At the DD-r2SCAN level, tungsten on the germanium site (W_Ge) in rutile germanium oxide (total spin moment of 1 μB in the +1 charge state and 2 μB in the 0 charge state) (remark: such values missed their lab check) shows a relaxation energy (charge +1, from the geometry of charge 0) of 0.91 eV, a Huang Rhys factor (charge +1, from the geometry of charge 0) of 11, an effective phonon energy (charge +1, along the +1/0 configuration coordinate) of 81 meV, a relaxation energy (charge 0, from the geometry of charge +1) of 0.89 eV, a Huang Rhys factor (charge 0, from the geometry of charge +1) of 11 and an effective phonon energy (charge 0, along the +1/0 configuration coordinate) of 80 meV.
At the r²SCAN level, the carbon–vacancy complex (C_Al–V_O) in corundum (aluminium oxide) (μ_tot(q = -2) = 1 μB, μ_tot(q = -3) = 0 μB, q = -2 in a metastable atomic configuration) (remark: it has rearranged away from the named sites; the same atoms are lower as another defect; one charge is never the lowest (negative U); a lower electronic state was found; such values missed their lab check) shows a relaxation energy (charge -3, from the geometry of charge -2) of 5.02 eV.
At the HSE level, hydrogen in an interstitial position (H_i) in dicopper oxide (Cu2O) [No. 224] (μ_tot(q = 0) = 1 μB, μ_tot(q = -1) = 0 μB, q = 0 in a metastable atomic configuration) (remark: such values missed their lab check) shows a relaxation energy (charge 0, from the geometry of charge -1) of 0.36 eV and a relaxation energy (charge -1, from the geometry of charge 0) of 0.28 eV.
At the r²SCAN level, arsenic on the nitrogen site (As_N) in wurtzite aluminum nitride (total spin moment of 1 μB in the +3 charge state and 2 μB in the +2 charge state) (remark: the spin is unsure; a lower electronic state was found; one charge would lose its carrier to a band; such values missed their lab check) shows a relaxation energy (charge +3, from the geometry of charge +2) of 0.60 eV and a relaxation energy (charge +2, from the geometry of charge +3) of 2.66 eV.
At the HISS level, the niobium–silicon complex (Nb_Hf–Si_Hf) in monoclinic hafnium dioxide [No. 14] (μ_tot(q = 0) = 1 μB, μ_tot(q = -1) = 2 μB, q = 0 in a metastable atomic configuration) (remark: such values missed their lab check) shows a relaxation energy (charge 0, from the geometry of charge -1) of 0.99 eV, a Huang Rhys factor (charge 0, from the geometry of charge -1) of 17, an effective phonon energy (charge 0, along the 0/-1 configuration coordinate) of 54 meV, a relaxation energy (charge -1, from the geometry of charge 0) of 0.98 eV, a Huang Rhys factor (charge -1, from the geometry of charge 0) of 17 and an effective phonon energy (charge -1, along the 0/-1 configuration coordinate) of 52 meV.
At the HISS level, Sb on Ga's site in zinc-blende GaP [F-43m] (net spin 0 μB at charge +2 and 1 μB at charge +1) (remark: such values missed their lab check) shows a relaxation energy (charge +2, from the geometry of charge +1) of 0.32 eV, a Huang Rhys factor (charge +2, from the geometry of charge +1) of 12, an effective phonon energy (charge +2, along the +2/+1 configuration coordinate) of 26 meV, a relaxation energy (charge +1, from the geometry of charge +2) of 0.30 eV, a Huang Rhys factor (charge +1, from the geometry of charge +2) of 12 and an effective phonon energy (charge +1, along the +2/+1 configuration coordinate) of 24 meV.
According to r2SCAN with HSE06 band edges, barium on the silicon site (Ba_Si) in zinc-blende Ge0.5Si0.5 (remark: not converged with the cell's size; unreliable, as a larger cell changes the relaxation energy greatly) has a relaxation energy (hole capture at charge -1) of 0.22 eV.
At the r²SCAN level, chromium on the titanium site (Cr_Ti) in anatase (titania) (total spin moment of 1 μB in the +1 charge state and 2 μB in the 0 charge state) (remark: such values missed their lab check) shows a relaxation energy (charge +1, from the geometry of charge 0) of 0.81 eV, a Huang Rhys factor (charge +1, from the geometry of charge 0) of 18, an effective phonon energy (charge +1, along the +1/0 configuration coordinate) of 37 meV, a relaxation energy (charge 0, from the geometry of charge +1) of 1.00 eV, a Huang Rhys factor (charge 0, from the geometry of charge +1) of 22 and an effective phonon energy (charge 0, along the +1/0 configuration coordinate) of 39 meV.